Simulation summary

A neutral Al atom on Ga's site in bare (101̄0) face of GaN with +3.0% strain parallel to the surface (1.40 nm² supercell) was studied in r2SCAN+rVV10, where its average Al-host bond distance d_avg (surface atomic layer) equals 1.84 Å, its average bond distance ⟨r⟩ to the surrounding host atoms for Al in the second atomic plane equals 1.91 Å, its d_mean of the Al–host bonds, Al in the 3rd atomic layer equals 1.93 Å, its mean length of the Al atom's bonds to the host (in the fourth atomic layer) equals 1.92 Å and its mean bond length ⟨d(Al–host)⟩ for Al at a site in the 6th atomic layer equals 1.92 Å.